Computed values

Crystal	Space group	Functional	Remark	Energy relative to the composition-weighted average of PuOF and PuSF in their P4/nmm forms [meV atom⁻¹]
Pu4SO3F4	I-42m	DFT-r2SCAN	doubtful: it includes the strain energy of another functional's geometry	92.97